LuRh3B2 (space group No. 191) / DFT (r2SCAN) (remark: not checked against measurements) / ballistic conductance per unit area across the (0001) plane: 0.978 ×10¹⁵ S/m² / ballistic conductance per unit area across the (10-10) plane: 0.321 ×10¹⁵ S/m² / ballistic conductance per unit area across the (11-20) plane: 0.326 ×10¹⁵ S/m² / ballistic conductance per unit area across the (10-11) plane: 0.835 ×10¹⁵ S/m² / orientation-averaged ballistic conductance per unit area: 0.596 ×10¹⁵ S/m²
F-43m phase of SiGe with P-for-Ge substitution at 6.25% of the Ge positions (doping level 1.5×10²¹ cm⁻³), periodically doped ordered alloy, neutral impurities, r2SCAN cell parameters from before doping, excluding SOC / HSE06 on r2SCAN geometries (remark: not checked against measurements) / EF − EC (rigid-band approximation, undoped host at the same electron concentration): 0.370 eV / DOS at the Fermi level in the rigid-band approximation (undoped host, same electron density): 6.8e+21 per eV per cm³